{"formula": "Mg-Ag compound MgAg5", "sg": "No. 155", "xc": "r²SCAN", "E_f [eV atom⁻¹]": -0.08}
{"formula": "Li7N2H", "sg": "R-3m", "xc": "r²SCAN", "E_f [eV atom⁻¹]": -0.42}
{"formula": "Y-Sc-Ni compound Y2Sc5Ni3", "sg": "No. 36", "xc": "r²SCAN", "E_f [eV atom⁻¹]": -0.24}
{"formula": "ZrCo2B2", "sg": "I4/mmm", "xc": "r²SCAN", "E_f [eV atom⁻¹]": -0.61}
{"formula": "Mg2IrPt", "sg": "Fm-3m", "xc": "r²SCAN", "E_f [eV atom⁻¹]": -0.62}
{"formula": "Mg8Au2Ga", "sg": "Immm", "xc": "r²SCAN", "E_f [eV atom⁻¹]": -0.33}
{"formula": "lithium terbium germanide LiTbGe", "sg": "No. 189", "xc": "r²SCAN", "E_f [eV atom⁻¹]": -0.82}
{"formula": "yttrium scandium germanide YScGe2", "sg": "No. 26", "xc": "r²SCAN", "E_f [eV atom⁻¹]": -0.90}
{"formula": "sodium aluminum oxide Na5AlO4", "sg": "No. 59", "xc": "r²SCAN", "E_f [eV atom⁻¹]": -1.98}
{"formula": "Pd-Sn compound Pd4Sn3", "sg": "No. 139", "xc": "r²SCAN", "E_f [eV atom⁻¹]": -0.39}
{"formula": "GdKP2O7", "sg": "No. 5", "xc": "r²SCAN", "E_f [eV atom⁻¹]": -2.84}
{"formula": "U2C2S", "sg": "No. 15", "xc": "r²SCAN", "E_f [eV atom⁻¹]": -0.92}
{"formula": "V-Mn-Ru compound V3MnRu4", "sg": "No. 47", "xc": "r²SCAN", "E_f [eV atom⁻¹]": -0.31}
{"formula": "lanthanum tin fluoride La2SnF8", "sg": "No. 12", "xc": "r²SCAN", "E_f [eV atom⁻¹]": -3.87}
{"formula": "silver bismuth tin sulfide AgBiSnS3", "sg": "No. 11", "xc": "r²SCAN+rVV10", "E_f [eV atom⁻¹]": -0.29}
{"formula": "BiTlP2S7", "sg": "No. 14", "xc": "r²SCAN", "E_f [eV atom⁻¹]": -0.41}
{"formula": "C7H4ONBr", "sg": "No. 4", "xc": "r²SCAN+rVV10", "E_f [eV atom⁻¹]": 0.05}
{"formula": "Bi2Y4AsS", "sg": "No. 10", "xc": "r²SCAN+rVV10", "E_f [eV atom⁻¹]": -1.56}
{"formula": "Mg2IrIn", "sg": "I-4m2", "xc": "r²SCAN", "E_f [eV atom⁻¹]": -0.32}
{"formula": "copper molybdenum oxide CuMo2O7", "sg": "No. 13", "xc": "r²SCAN+U", "E_f [eV atom⁻¹]": -1.64}
{"formula": "Pt-Cu-In compound PtCuIn", "sg": "No. 129", "xc": "r²SCAN", "E_f [eV atom⁻¹]": -0.33}
{"formula": "CrAuAl2", "sg": "P4/mmm", "xc": "r²SCAN", "E_f [eV atom⁻¹]": -0.29}
{"formula": "Zr-Ti-Rh-Zn compound ZrTiRh4Zn2", "sg": "No. 123", "xc": "r²SCAN", "E_f [eV atom⁻¹]": -0.84}
{"formula": "SrZnPoO5", "sg": "C2/c", "xc": "r²SCAN", "E_f [eV atom⁻¹]": -1.64}